First-principles data

Within r2SCAN+rVV10, BSeF (space group R3m, #160) (at 600 K) is found to have a four-phonon share of heat-carrying phonon scattering in per cent of 36 and a percentage of κ$_{lat}$ carried by phonon coherences of 2.
Within r2SCAN, BaMgP$_{2}$O$_{7}$ (barium magnesium pyrophosphate) (space group P2$_{1}$/c, #14) (at 300 K) is found to have a four-phonon share of heat-carrying phonon scattering in per cent of 10 and a percentage of κ$_{lat}$ carried by phonon coherences of 28.
Na$_{2}$Li$_{2}$B$_{2}$O$_{5}$ (space group Cmcm, #63) (at 300 K) was studied in r2SCAN, where its four-phonon share of heat-carrying phonon scattering in per cent equals 22 and its percentage of κ$_{lat}$ carried by phonon coherences equals 20.
Na2HPO4·H2O (space group P-1) (at 300 K) was studied in r2SCAN, where its four-phonon share of heat-carrying phonon scattering in per cent equals 14 and its percentage of κ$_{lat}$ carried by phonon coherences equals 28.
NaC$_{2}$O$_{2}$ (space group P2$_{1}$/c, #14) (at 300 K) was studied in r2SCAN, where its four-phonon share of heat-carrying phonon scattering in per cent equals 15.
Within r2SCAN, Na$_{3}$Sc(BO$_{3}$)$_{2}$ (space group P2$_{1}$/c, #14) (at 300 K) is found to have a four-phonon share of heat-carrying phonon scattering in per cent of 16 and a percentage of κ$_{lat}$ carried by phonon coherences of 37.
Cu(IO3)(OH) (space group Pnma) (at 300 K) was studied in r2SCAN+rVV10, where its four-phonon share of heat-carrying phonon scattering in per cent equals 9 and its percentage of κ$_{lat}$ carried by phonon coherences equals 8.
Within r2SCAN, Ca$_{11}$(CN$_{2}$)$_{2}$N$_{6}$ (space group P4$_{2}$/mnm, #136) (at 300 K) is found to have a four-phonon share of heat-carrying phonon scattering in per cent of 32.
GaPO$_{3}$S (space group P1, #1) (at 300 K) was studied in r2SCAN, where its four-phonon share of heat-carrying phonon scattering in per cent equals 10 and its percentage of κ$_{lat}$ carried by phonon coherences equals 1.
YbB2O4 (space group Pbcn) (at 300 K) was studied in r2SCAN, where its four-phonon share of heat-carrying phonon scattering in per cent equals 10.
Gd$_{3}$Sc$_{5}$O$_{12}$ (space group Ia$\bar{3}$d, #230) (at 300 K) was studied in r2SCAN, where its four-phonon share of heat-carrying phonon scattering in per cent equals 7 and its percentage of κ$_{lat}$ carried by phonon coherences equals 36.
Within r2SCAN+U, CaNi3(CO3)4 (space group R32) (at 300 K) is found to have a four-phonon share of heat-carrying phonon scattering in per cent of 27 and a percentage of κ$_{lat}$ carried by phonon coherences of 17.